## fluorinated bixbyite In2O3(111), with 3.4 F per nm², ligand transfer F* + AlCl(CH3)2 → CH3* + AlFCl(CH3), which hands CH3 to a top In atom (originally bonded to 3 O and 3 F; already with 1 CH3 in place of as many F), 1.78 nm² cell
RPBE//r2SCAN+rVV10 results
remark: not checked against measurements; the ligand ends on another atom
overall reaction energy, separated reactants to separated products: -0.25 eV

## Sb at the coincidence interface of Cu(111) with bcc Ta(110), one solute atom per 0.78 nm², matched at 14:10 surface cells, rotated by 10.2°, Ta strained by 3.1% and -2.7%
RPBE results
remark: not checked against measurements; an idealized interface, with no sites tried inside the Ta
ΔE_seg for the most stable segregation site, bulk Cu substitutional reference (negative = attractive): -0.62 eV

## aqueous-phase Ge–H bond breaking induced by OH⁻ in the GeH(SiH3)(OH)–H cluster representing SiGe, plus 3 explicit H2O, etchant conc. 1 M, proceeding associatively
r2SCAN-D4/SMD//B3LYP-D4 results
remark: this method missed its lab check; rough, as its top isn't a saddle; ωB97M-V's barriers for Ge and SiGe are far above those from measured etch rates
log10 of the pseudo-first-order Eyring rate constant per bond in s⁻¹ at 25 °C and 1 mol/L etchant: -2.8

## HfN (Fm-3m), free-standing 0.23 nm thick (100) film, 1 atomic layer, 300 K, current along [011]
DFT (r2SCAN) results
remark: not checked against measurements; magnetic here, unlike the bulk, perhaps spuriously; functionals differ widely on its moments; another spin state competes
Sharvin conductance per width G_Sh/W at a Fermi-level offset of -0.2 eV: 1.89 G₀/nm
Sharvin conductance per width G_Sh/W at a Fermi-level offset of -0.1 eV: 1.83 G₀/nm
Sharvin conductance per width G_Sh/W at a Fermi-level offset of +0.1 eV: 1.98 G₀/nm
Sharvin conductance per width G_Sh/W at a Fermi-level offset of +0.2 eV: 2.34 G₀/nm

## AlN in the flat-layer P6_3/mmc-type hexagonal structure (planarity imposed), with Zn on 8.33% and Ti on 8.33% of cation sites, in-plane cell vectors of the wurtzite phase's (0001) plane scaled by -2% biaxial strain, one special quasi-random Al40Zn4Ti4N48 cell
r2SCAN+rVV10 results
average Bader charge per Al atom: 2.52 e
average Bader charge per Zn atom: 1.11 e
average Bader charge per Ti atom: 2.04 e
average Bader charge per N atom: -2.37 e

## bixbyite Y2O3, Y-site Ge neighboring an O vacancy, charge +1, on the Y site with 6 O at 2.25 to 2.33 Å, atom: Ge with 3 O at 1.92 to 1.96 Å, part of the defect
HSE06 ΔSCF on r2SCAN geometries results
remark: such values missed their lab check
ΔE_B(Ge 2p) relative to Ge_Y (q = +1): -1.37 eV

## AlN, N interstitial, charge -1, Cs symmetry, atom: the defect's N, with 1 N and 4 Al as neighbours
DFT (r2SCAN) results
single-atom spring constant k_max along the stiffest direction with all other atoms clamped: 43.4 eV/Å²
middle eigenvalue of the on-site force-constant matrix with all other atoms held fixed: 21.7 eV/Å²
minimum principal value of the onsite force-constant tensor Φ_ii (all other atoms clamped): 6.95 eV/Å²

## La-doped antipolar orthorhombic Pbca ZrO2 with 6.25% La on the cation sites and 1.56% charge-compensating O vacancies on the O sites, +1% biaxial strain relative to the polar phase's (001) plane, lowest-energy orientation for this phase, one Zr30La2O63 SQS cell
r2SCAN+rVV10 results
average Bader charge per La atom: 2.14 e
average Bader charge per Zr atom: 2.68 e
average Bader charge per O atom: -1.35 e

## bare Ge(100) p(2×2) surface with tilted dimers, reacted AlEt3 (split into C4H10Al (on Ge) and C2H5 (on Ge)), surface coverage 0.78 nm⁻²
r2SCAN on r2SCAN+rVV10 geometries results
remark: other products may be lower
ΔVL on adsorption with respect to the adsorbate-free substrate: -0.51 eV

## α-quartz SiO2(0001) with 9.7 geminal silanols per nm² after 6.3 OH per nm² were exchanged for F, one impact of a neutral 50 eV Ar atom, at normal incidence onto a 0 K slab, trajectory passing 0.42 Å from F at the top and 1.70 Å from H 0.1 Å lower, depths measured from the host's highest atom, positive downward, negative above
r2SCAN molecular dynamics results
remark: one trajectory, not a mean
instantaneous depth of the bombarding particle 29.4 fs into the trajectory: -0.14 Å
instantaneous depth of the bombarding particle 39.9 fs into the trajectory: 0.33 Å
instantaneous depth of the bombarding particle 95.5 fs into the trajectory: 0.95 Å
instantaneous depth of the bombarding particle 131.1 fs into the trajectory: 0.38 Å
instantaneous depth of the bombarding particle 157.7 fs into the trajectory: -0.17 Å
instantaneous depth of the bombarding particle 210.6 fs into the trajectory: -1.30 Å

## zinc-blende ZnS (F-43m), Ge on Zn's site
DD-RSH-CAM results
highest stable charge state: 2 e

## RhAl (Pm-3m), He migration by the interstitial mechanism, at the highest saddle for diffusion in three dimensions, He next to 2 Al and 2 Rh
DFT (r2SCAN) results
lower vibrational energy ħω of He perpendicular to the migration path (host atoms fixed): 59 meV
higher He vibrational frequency ħω normal to the jump path in a rigid host lattice: 65 meV

## OH-terminated Si(111) (one OH per surface Si atom), reacted HBr (split into Br (with no bond to the surface) and H (on O)), surface coverage 0.87 nm⁻²
r2SCAN on r2SCAN+rVV10 geometries results
remark: an idealized termination; other products may be lower
ΔVL on adsorption with respect to the adsorbate-free substrate: 0.82 eV

## β-Si3N4(0001) (NH2: 6.0 nm⁻², NH: 6.0 nm⁻²), etch step (*N)2(*NH)SiCl + HCl(g) + H2O(g) → (*N)(*NH)SiCl2 + *NH + H2O(g) (HCl breaking the Si-N back bond (to *N), with H2O as the proton's relay), A_cell = 1.50 nm²
RPBE//r2SCAN+rVV10 results
remark: not checked against measurements
overall reaction energy (isolated reactants to isolated products): 2.57 eV
reaction energy E_rxn (separated reactants to separated products, best of the sites sampled): 1.14 eV
reaction energy from separated reactants to adsorbed products: 2.37 eV

## ceria (CeO2) (Fm-3m), interstitial Co, using elemental reference phases for the atomic chemical potentials
r2SCAN with HSE06 band edges results
remark: a lower state may be missing; not checked against measurements
formation energy for E_F in the middle of the band gap: 0.47 eV
most stable charge state with the Fermi level at midgap: 2 e

## the reaction Al(C2H5)3* → Al(C2H5)2* + C2H5* on Al/Cu-terminated θ-CuAl2(101)
r2SCAN+rVV10//rev-vdW-DF2 results
remark: the same calculation in rev-vdW-DF2 missed its lab check; it probably has a faster way to split; no saddle, as the path falls straight to the products
E_a along the proposed path (from the adsorbed reactant): 0.06 eV
apparent activation energy along the proposed path, relative to the reactant in the gas phase: -1.33 eV

## 1 ML H(fcc)/Ru(0001), In atom (in a molecule with no bond to the surface; bonded to 3 C) of intact adsorbed InMe3, surface coverage 0.99 nm⁻²
r2SCAN ΔSCF on r2SCAN+rVV10 geometries results
remark: its lab check passed, but had no case like this; its calibration, in a metal, may not carry over; a charge-transfer final state, so the main line may lie higher
In 3d5/2 core-level binding energy relative to E_F (calibrated against one experimental peak): 443.48 eV

## hydroxylated m-HfO2(-111) with terminal and bridging OH coverages of 2.3 and 2.3 nm⁻², Al atom (bonded to H and 2 C, and to 2 O of the surface) of intact adsorbed AlHMe2, surface coverage 0.76 nm⁻²
HSE06 ΔSCF on r2SCAN+rVV10 geometries results
remark: not checked against measurements; a bond of the surface opens
core-level Al 2p3/2 binding-energy shift (relative to Al bonded to H and 2 C in gaseous AlHMe2): -1.63 eV

## product adduct Sb(N(CH3)2)2(NH2NH)···HN(CH3)2 of the gas-phase protolysis of Sb(N(CH3)2)3 by N2H4, singlet state
ωB97X-D3(BJ) results
r(Sb–N) of the scissile bond: 2.76 Å
Mayer bond order for the antimony–nitrogen bond that undergoes cleavage in the reaction: 0.12
r(H–N) of the scissile bond: 2.78 Å
Mayer bond order for the hydrogen–nitrogen bond that undergoes cleavage in the reaction: 0.00
Sb–N separation for the bond created by the reaction: 2.05 Å
Mayer bond order (MBO) of the Sb–N bond created during the reaction: 0.97

## amorphous In-Ga oxide (In:Ga = 1:5), Ga atom (bonded to 5 O; 3.56 Å from the defect) at an O vacancy (charge +2; the missing O was bonded to 3 Ga; nearest metals Ga at 1.6 Å, Ga at 2.4 Å, Ga at 3.1 Å, In at 3.3 Å and Ga at 3.6 Å)
DFT (r2SCAN) results
remark: such values missed their lab check; a learned potential made the glass; includes a lasting rearrangement of the glass
⁷¹Ga QCC (C_Q): -13.1 MHz
quadrupolar asymmetry parameter η_Q: 0.86

## protolytic equilibrium [B(C2O4)(OH)(H2O)] ⇌ [B(C2O4)(OH)2]⁻ + H⁺ in aqueous medium, ligand, in any protonation state: oxalate
PBE0-D3(BJ)/SMD//B3LYP-D4 with 12 explicit outer waters results
remark: the same calculation in ωB97M-V/SMD missed its lab check; the method's mean absolute error on like measurements is 2.2 log units; a species often fell apart among outer waters
−log₁₀ K_a (T = 25 °C): 2.2

## gaseous Cu(dmap)2, name: bis(1-dimethylamino-2-propoxo)copper
G0W0@ωB97X-D3(BJ)//ωB97X-D3(BJ) results
remark: not checked against measurements
vertical ionization energy from occupied level 49 (counted from the HOMO, degenerate levels as one): 22.4 eV
vertical ionization energy from occupied level 50 (counted from the HOMO, degenerate levels as one): 23.2 eV
vertical ionization energy from occupied level 51 (counted from the HOMO, degenerate levels as one): 23.7 eV
vertical ionization energy from occupied level 52 (counted from the HOMO, degenerate levels as one): 28.3 eV
vertical ionization energy from occupied level 53 (counted from the HOMO, degenerate levels as one): 29.2 eV

## a bilayer of WSSe (Se-W-S from the bottom) on WSSe (S-W-Se from the bottom) in AbA BcB stacking, at -4% biaxial strain, sites lettered from the bottom, anions in capitals
r2SCAN+rVV10 results
remark: not checked against measurements
interlayer charge transfer (electrons moved from the lower to the upper layer): 0.58 ×10¹² cm⁻²

## the gas-phase protolysis Cu(acac)2 + CH3CH(CH3)OH → Cu(CH3CH(CH3)O)(acac) + Hacac, Hacac: acetylacetone (enol), acac: acetylacetonate
ωB97M-V//ωB97X-D3(BJ) results
remark: this method missed its lab check on transition metals' reaction enthalpies
molar reaction enthalpy Δ_rH at T = 298 K: 98.2 kJ/mol
reaction free energy ΔG at 100 °C and 1 bar: 89.9 kJ/mol
reaction free energy ΔG at 200 °C and 1 bar: 88.1 kJ/mol
reaction free energy ΔG at 300 °C and 1 bar: 86.5 kJ/mol
reaction free energy ΔG at 400 °C and 1 bar: 84.9 kJ/mol